[DFT (PBE)] Ni4AgZn5 (P4/mmm, No. 123), Fe(Ni) (site 2 of 2), with 25% iron: electronic DOS in a window of about ±0.4 eV centered on the Fermi energy = 0.454 states/eV per atom, spin polarization near the Fermi level = -21.86 %, total spin magnetic moment of the cell = 2.221 Bohr magnetons, largest atomic spin magnetic moment = 2.388 Bohr magnetons
[WC] W2B (I4/mcm), neutral N interstitial, under -2% of biaxial strain in the (001) plane, 24-atom cell, B-rich (remark: doubtful: it includes the strain energy of another functional's geometry): E_form = 1.75 eV
[DFT (PBE)] Mn2GaAl2Ge (P4mm, No. 99): electronic DOS in a window of about ±0.4 eV centered on the Fermi energy = 0.387 states/eV per atom, spin polarization near the Fermi level = -10.33 %, largest atomic spin magnetic moment = 1.987 Bohr magnetons
[DFT (PBE)] Ga3AlAs3Sb (P3m1, No. 156): a-axis lattice constant = 4.141 angstrom, c lattice constant = 13.66 angstrom, theoretical density = 4.769 g cm⁻³, mean nearest-neighbor separation = 2.522 angstrom, minimum interatomic distance = 2.497 angstrom
[DFT (PBEsol)] TiNbSi2 (Immm), As substituting for Si, under +0.5% of biaxial strain in the (001) plane (on the ordered crystal's own axes), 25% As: a-axis lattice constant = 3.554 angstrom, b-axis lattice constant = 4.497 angstrom, c lattice constant = 7.480 angstrom, mean dopant-site bond length (CN = 12) = 2.798 angstrom, volume change per atom = 0.177 %
[DFT (PBEsol)] GeSb2Te4 (GST-124) (R-3m, No. 166), (10-11) surface plane, 7.3 Å thin film: mean nearest-neighbor separation = 2.817 angstrom, film thickness measured between the outermost atomic centers = 8.081 angstrom, minimum interatomic distance = 2.711 angstrom
[r2SCAN meta-GGA] Fe2Mn(001) surface (I4/mmm, No. 139), 15.9 Å thin film (remark: doubtful): work function = 4.86 eV
[vdW-DF-cx] PbSiCSn (Pmm2): electronic DOS in a window of about ±0.2 eV centered on the Fermi energy = 0.295 states/eV per atom
[DFT (PBEsol)] Pt2GeSi(100) surface (Pmma, No. 51), 9.8 Å thin film: mean nearest-neighbor separation = 2.454 angstrom, film thickness measured between the outermost atomic centers = 7.633 angstrom, minimum interatomic distance = 2.408 angstrom
[HSE06@PBE] Bi6SeS2Te6, sheet: E_vac − E_CBM = 4.27 eV
[DFT (PBEsol)] MgAl7(11-20) surface (R-3m, No. 166), 5.8 Å thin film: mean nearest-neighbor separation = 2.790 angstrom, film thickness measured between the outermost atomic centers = 4.856 angstrom, minimum interatomic distance = 2.757 angstrom
[DFT (PBEsol)] In2Ga2AlP5 (R3m, No. 160): C13 = 41.07 GPa, C33 = 153.7 GPa, C44 = 35.64 GPa, Poisson's ratio (Hill) = 0.273, Vickers hardness predicted by an empirical model = 6.171 GPa, polycrystalline P-wave velocity = 5.637 km/s